Computed values

r²SCAN predicts that rhombohedral CrV2MoO6 (space group R3) (-2.4% biaxial strain in the (0001) plane) (remark: doubtful) has a density of states within about 0.2 eV of the Fermi level of 0.629 states/eV per atom, a spin polarisation near the Fermi level of -12.42 % and a largest spin moment on one atom of 2.562 μB.
PBEsol+DMFT predicts that monoclinic Mg8TiSi3S16 (space group Pm) has a largest lasting moment of a d shell in the paramagnet of 0.040 μB and a largest instantaneous moment of a d shell of 1.429 μB.
MACE-MPA-0 (machine-learned potential) predicts that Rh3Cu2 (space group R-3m) has a volume of 13.5 Å³/atom.
HSE06 predicts that orthorhombic ScZr2As (space group Cmcm) has a calculated band gap of 0.00 eV.
DD-r²SCANH gives monoclinic Y2C3N6 (space group C2/m) (+2.4% biaxial strain in the (001) plane, other dimensions held) a calculated band gap of 4.38 eV.
SCAN+rVV10 gives hexagonal Ti6Bi2P (space group P-62m) a volume of 17.9 Å³/atom.
r²SCAN gives rhombohedral CoCu2Ti4 (space group R-3m) a volume of 14.8 Å³/atom.
r²SCAN0 predicts that rhombohedral In2PbZrO6 (space group R3) has a calculated smallest direct gap of 5.159 eV and a median energy of the optical transitions of 9.330 eV.
LDA gives MnFeCo2Ni4 (space group Pmm2) (-4.5% biaxial strain in the (001) plane, other dimensions held) a calculated band gap of 0.00 eV.
MACE-MPA-0+D3(BJ) (machine-learned potential) gives CO2-III (space group Cmce) a lowest optical phonon at the zone centre (negative if imaginary) of 40.07 cm⁻¹.
r²SCAN gives tetragonal Ti5WCo4 (space group P4/mmm) a density of 8.101 g/cm³, a mean distance to the nearest neighbour of 2.581 Å, a lattice constant a of 3.030 Å, a lattice constant c of 14.72 Å and a mean distance from the Ti site to its first shell of neighbours of 2.756 Å.
GGA-PBEsol gives orthorhombic CaPb2Hf3O9 (space group Cmmm) a volume of 13.7 Å³/atom.
HSE06+D3 predicts that triclinic C2H6N10O2 (space group P-1) (at 1.5 GPa) (remark: doubtful: two programs disagree under rVV10) has a mean electron effective mass of 3.20 m_e.
GFN1-xTB (tight binding) gives rhombohedral SnTi3S8 (space group R-3m) (remark: doubtful: it relaxed to a cell whose proportions differ from the given one's by over 8%) a density of states within about 0.4 eV of the Fermi level of 0.592 states/eV per atom.
GGA-PBEsol gives hexagonal TlRbLa2O4 (space group P-6m2) (remark: doubtful) a hole mass (harmonic mean over directions) of 1.788 m_e.
BEEF-vdW predicts that hexagonal FeGa2Al6 (space group P-62m) (spins up-up-down) has a net magnetic moment of 0.01 μB/atom.